CuPt-ordered GaAlAs₂, (11-20) face, slab: large | the study of adsorption in HSE06 (starting from r²SCAN's structures) | adsorption energy E_ads of NH₃ calculated with the HSE06 hybrid functional: -1.53 eV